{"compound": "Ba4RhRe2O12", "space_group": "R3m", "method": "r2SCAN", "O 2p orbital occupancy per atom": 4.9, "occupied O 2p band center relative to the Fermi level [eV]": -4.83}
{"compound": "Hf₅ZnSb₃", "space_group": "P6₃/mcm", "method": "r2SCAN", "Hf 5d orbital occupancy per atom": 3.4, "occupied Hf 5d band center relative to the Fermi level [eV]": -2.38, "Zn 3d orbital occupancy per atom": 9.9, "occupied Zn 3d band center relative to the Fermi level [eV]": -7.60, "Sb 5s orbital occupancy per atom": 1.4, "occupied Sb 5s band center relative to the Fermi level [eV]": -10.74}
{"compound": "Yb2YTaO7", "space_group": "Cmcm", "method": "r2SCAN", "Ta 5d orbital occupancy per atom": 2.3, "mean energy of the filled tantalum 5d states measured from the valence band edge [eV]": -4.65, "O 2p orbital occupancy per atom": 4.9, "mean energy of the filled oxygen 2p states measured from the valence band edge [eV]": -2.80}
{"compound": "Ti₃Ta₂Al₃", "space_group": "Immm", "method": "r2SCAN", "Ti 3d orbital occupancy per atom": 2.9, "occupied Ti 3d band center relative to the Fermi level [eV]": -1.49, "Ta 5d orbital occupancy per atom": 4.1, "occupied Ta 5d band center relative to the Fermi level [eV]": -2.10, "Al 3p orbital occupancy per atom": 2.4, "occupied Al 3p band center relative to the Fermi level [eV]": -2.96}
{"compound": "TlGeAsO₄", "space_group": "P2₁/m", "method": "r2SCAN+rVV10", "Ge 4p orbital occupancy per atom": 1.0, "mean energy of the filled germanium 4p states measured from the valence band edge [eV]": -4.68, "As 4s orbital occupancy per atom": 1.3, "mean energy of the filled arsenic 4s states measured from the valence band edge [eV]": -7.32, "As 4p orbital occupancy per atom": 1.7, "mean energy of the filled arsenic 4p states measured from the valence band edge [eV]": -4.27}
{"compound": "HfCrAl₆", "space_group": "P4/mmm", "method": "r2SCAN", "Hf 5d orbital occupancy per atom": 3.6, "occupied Hf 5d band center relative to the Fermi level [eV]": -2.78, "Cr 3d orbital occupancy per atom": 5.3, "occupied Cr 3d band center relative to the Fermi level [eV]": -2.21, "Al 3p orbital occupancy per atom": 2.2, "occupied Al 3p band center relative to the Fermi level [eV]": -4.26}
{"compound": "V4SiTe4", "space_group": "Pbam", "method": "r2SCAN+rVV10", "V 3d orbital occupancy per atom": 4.0, "occupied V 3d band center relative to the Fermi level [eV]": -1.84, "Si 3p orbital occupancy per atom": 3.0, "Te 5s orbital occupancy per atom": 1.8, "occupied Te 5s band center relative to the Fermi level [eV]": -11.37, "Te 5p orbital occupancy per atom": 4.3}
{"compound": "K₂HgBr₂Cl₂", "space_group": "Pbam", "method": "r2SCAN+rVV10", "K 3p orbital occupancy per atom": 6.0, "mean energy of the filled potassium 3p states measured from the valence band edge [eV]": -11.76, "Hg 5d orbital occupancy per atom": 10, "mean energy of the filled mercury 5d states measured from the valence band edge [eV]": -5.22, "Br 4p orbital occupancy per atom": 5.7, "mean energy of the filled bromine 4p states measured from the valence band edge [eV]": -1.02}
{"compound": "BaAcCrO4", "space_group": "I4mm", "method": "r2SCAN+U", "Ba 5p orbital occupancy per atom": 5.8, "mean energy of the filled barium 5p states measured from the valence band edge [eV]": -10.99, "Cr 3d orbital occupancy per atom": 4.1, "mean energy of the filled chromium 3d states measured from the valence band edge [eV]": -2.11, "Ac 6d orbital occupancy per atom": 1.1, "mean energy of the filled actinium 6d states measured from the valence band edge [eV]": -2.94}
{"compound": "Na₃Cr₂US₆", "space_group": "C2/m", "method": "r2SCAN", "Cr 3d orbital occupancy per atom": 4.7, "occupied Cr 3d band center relative to the Fermi level [eV]": -3.30, "U 6d orbital occupancy per atom": 2.3, "U 5f orbital occupancy per atom": 3.0, "occupied U 5f band center relative to the Fermi level [eV]": -1.12, "S 3p orbital occupancy per atom": 4.8}
{"compound": "YNi₂IrB", "space_group": "P4/mmm", "method": "r2SCAN", "Y 4d orbital occupancy per atom": 2.1, "occupied Y 4d band center relative to the Fermi level [eV]": -3.37, "Ni 3d orbital occupancy per atom": 8.8, "occupied Ni 3d band center relative to the Fermi level [eV]": -2.28, "Ir 5d orbital occupancy per atom": 8.0, "occupied Ir 5d band center relative to the Fermi level [eV]": -3.58}
{"compound": "Al₃BC₃", "space_group": "P6₃cm", "method": "r2SCAN", "Al 3p orbital occupancy per atom": 1.4, "B 2p orbital occupancy per atom": 2.0, "C 2p orbital occupancy per atom": 3.9, "mean energy of the filled carbon 2p states measured from the valence band edge [eV]": -3.23}
{"compound": "HfCo₄P₂", "space_group": "P4₂/mnm", "method": "r2SCAN", "Hf 5d orbital occupancy per atom": 3.3, "occupied Hf 5d band center relative to the Fermi level [eV]": -3.58, "Co 3d orbital occupancy per atom": 7.9, "occupied Co 3d band center relative to the Fermi level [eV]": -2.41, "P 3p orbital occupancy per atom": 3.8, "occupied P 3p band center relative to the Fermi level [eV]": -5.73}
{"compound": "Ni₅CoTe₁₂", "space_group": "C2/m", "method": "r2SCAN+rVV10", "Te 5p orbital occupancy per atom": 4.2, "occupied Te 5p band center relative to the Fermi level [eV]": -3.52}
{"compound": "ZrRhGa₅", "space_group": "P4/mmm", "method": "r2SCAN", "Ga 4p orbital occupancy per atom": 2.0, "occupied Ga 4p band center relative to the Fermi level [eV]": -4.19}
{"compound": "CaNiAs₂O₇", "space_group": "P2₁/c", "method": "r2SCAN+U", "Ni 3d orbital occupancy per atom": 8.2, "mean energy of the filled nickel 3d states measured from the valence band edge [eV]": -2.24, "As 4s orbital occupancy per atom": 0.5, "mean energy of the filled arsenic 4s states measured from the valence band edge [eV]": -8.82, "As 4p orbital occupancy per atom": 1.2, "mean energy of the filled arsenic 4p states measured from the valence band edge [eV]": -4.92}
{"compound": "NiCr2V3(PO4)6", "space_group": "P1", "method": "r2SCAN+U", "Ni 3d orbital occupancy per atom": 8.2, "mean energy of the filled nickel 3d states measured from the valence band edge [eV]": -3.19, "Cr 3d orbital occupancy per atom": 4.0, "mean energy of the filled chromium 3d states measured from the valence band edge [eV]": -4.08, "V 3d orbital occupancy per atom": 3.0, "mean energy of the filled vanadium 3d states measured from the valence band edge [eV]": -3.12}
{"compound": "YWFe₆Co₅", "space_group": "Imm2", "method": "r2SCAN", "Y 4d orbital occupancy per atom": 2.3, "occupied Y 4d band center relative to the Fermi level [eV]": -2.51, "W 5d orbital occupancy per atom": 5.2, "occupied W 5d band center relative to the Fermi level [eV]": -2.97, "Fe 3d orbital occupancy per atom": 6.7, "occupied Fe 3d band center relative to the Fermi level [eV]": -2.76}
{"compound": "Y₃Ni₂Sn₄", "space_group": "C2/m", "method": "r2SCAN", "Sn 5p orbital occupancy per atom": 3.0, "occupied Sn 5p band center relative to the Fermi level [eV]": -2.79}
{"compound": "Ca2RhSnGe", "space_group": "C2/m", "method": "r2SCAN", "Ge 4s orbital occupancy per atom": 1.6, "occupied Ge 4s band center relative to the Fermi level [eV]": -8.74, "Ge 4p orbital occupancy per atom": 3.1, "occupied Ge 4p band center relative to the Fermi level [eV]": -2.92}
{"compound": "PdAg₆Zn₁₀", "space_group": "P3̄1m", "method": "r2SCAN", "Pd 4d orbital occupancy per atom": 9.6, "occupied Pd 4d band center relative to the Fermi level [eV]": -2.81, "Ag 4d orbital occupancy per atom": 9.9, "occupied Ag 4d band center relative to the Fermi level [eV]": -5.41, "Zn 3d orbital occupancy per atom": 10, "occupied Zn 3d band center relative to the Fermi level [eV]": -7.65}
{"compound": "UZr₃N₄", "space_group": "P2/c", "method": "r2SCAN", "N 2p orbital occupancy per atom": 4.0, "occupied N 2p band center relative to the Fermi level [eV]": -4.94}
{"compound": "NbFeAl₂", "space_group": "P4/mmm", "method": "r2SCAN", "Nb 4d orbital occupancy per atom": 4.4, "occupied Nb 4d band center relative to the Fermi level [eV]": -2.07, "Fe 3d orbital occupancy per atom": 7.1, "occupied Fe 3d band center relative to the Fermi level [eV]": -1.42, "Al 3p orbital occupancy per atom": 2.2, "occupied Al 3p band center relative to the Fermi level [eV]": -3.46}
{"compound": "CaRuBN", "space_group": "P4/nmm", "method": "r2SCAN", "Ru 4d orbital occupancy per atom": 7.3, "occupied Ru 4d band center relative to the Fermi level [eV]": -2.76, "B 2p orbital occupancy per atom": 2.1, "occupied B 2p band center relative to the Fermi level [eV]": -4.42, "N 2p orbital occupancy per atom": 4.4, "occupied N 2p band center relative to the Fermi level [eV]": -3.37}